First-principles data

Compound, Case, Theory, Remark, Result
perovskite SrHfO3 with 1 Ta for Hf and 1 N for O in 8 formula units, "lowest arrangement found, stress-free, space group P1, pseudocubic axes a ≤ b ≤ c", LDA, not checked against measurements; includes local shifts around the defects, mean Hf polar displacement along the a axis 0.003 Å; b component of the average Hf polar displacement 0.003 Å; mean Hf polar displacement ⟨uc⟩ 0.005 Å
SrHfO3 perovskite (2 N_O + 1 O vacancy per 8 f.u.), "minimum-energy configuration among those sampled, fully optimized, P1 symmetry, a ≤ b ≤ c in pseudocubic notation", GGA-PBEsol, not checked against measurements; includes local shifts around the defects, mean Hf polar displacement along the a axis 0.008 Å; b component of the average Hf polar displacement 0.004 Å; mean Hf polar displacement ⟨uc⟩ 0.014 Å; P_ion (formal charges) 3.7 μC/cm²
"Ta-substituted SrHfO3 perovskite (2 Ta replacing Hf, 1 Sr vacancy, 8-f.u. cell)", "minimum-energy configuration among those sampled, fully optimized, P1 symmetry, a ≤ b ≤ c in pseudocubic notation", r²SCAN+rVV10, not checked against measurements; includes local shifts around the defects, mean Hf polar displacement along the a axis 0.002 Å; b component of the average Hf polar displacement 0.004 Å; mean Hf polar displacement ⟨uc⟩ 0.016 Å